MgRhIr2 in Imma | DFT (r2SCAN) | imaginary part of the interband dielectric function at 3 eV: 11 | imaginary part of the interband dielectric function at 5 eV: 6.3
CsCoPuSe3 in #63 | r²SCAN+rVV10 | largest sphere-integrated spin magnetic moment: 4.61 μB | energy by which the best altermagnetic configuration is favored over the best non-altermagnetic one: -35 meV per magnetic atom
V3Cu2 in #139 | DFT (r2SCAN) | V 3d PDOS at E_F (states/eV/V atom): 0.80 | Cu 3d PDOS at E_F (states/eV/Cu atom): 0.086
Sr2Pd3Ga4Al in #115 | DFT (r2SCAN) | optical absorption per unit volume of a small spherical particle in water between 400 and 700 nm: 30 μm²/μm³ | optical absorption per unit volume of a small spherical particle in water between 700 and 1350 nm: 4.2 μm²/μm³
Rb2NbCl5F in #107 | r²SCAN+rVV10 | mean combined spin moment of each Nb atom and the polarization it induces: 1 μB
La2GaN3 in C2/c | DFT (r2SCAN) | stiffness coefficient c46: -5.4 GPa
Sc4Cu2GaAl in R-3m | DFT (r2SCAN) | g(E_F): 0.59 per eV per atom
Y3O in #182 | DFT (r2SCAN) | mean atomic volume: 23.4 Å³ per atom
RbMgCrF6 in #74 | r²SCAN+U | Cr local moment: 2.40 μB
MnRh4Al5 in #123 | DFT (r2SCAN) | spectral extent of optical hyperbolicity: 0.00 eV | mean imaginary dielectric constant ε₂ due to interband transitions at wavelengths of 800 to 2500 nm: 33
ScMgRu4Ga2 in P4/mmm | DFT (r2SCAN) | reflectance at a wavelength of 450 nm: 42 % | reflectance at a wavelength of 550 nm: 36 % | reflectance at a wavelength of 633 nm: 46 % | reflectance at a wavelength of 650 nm: 51 %
Rb3P (rubidium phosphide) in #194 | r²SCAN+rVV10 shifted to the HSE06 gap | theoretical absorption onset relative to the band gap: 0.24 eV | E_onset (direct absorption, α = 10/μm): 1.75 eV | direct-transition absorption coefficient α(589 nm): 19 per μm | theoretical maximum power conversion efficiency of a 0.5 μm thick solar cell from direct absorption: 12.4 %
Sc5Ru2 in #15 | DFT (r2SCAN) | ε′(633 nm): 5.2 | dielectric loss factor ε″ at 633 nm wavelength: 20
MnGaNbO6 in P42nm | r²SCAN+U | theoretical energy band gap: 1.34 eV
Ni9GaSb2 in #123 | DFT (r2SCAN) | ε′(633 nm): -14 | dielectric loss factor ε″ at 633 nm wavelength: 23
Sc3AgZn8 in #156 | DFT (r2SCAN) | Sc 3d PDOS at E_F (states/eV/Sc atom): 1.35 | Ag 4d PDOS at E_F (states/eV/Ag atom): 0.062 | Zn 3d PDOS at E_F (states/eV/Zn atom): 0.014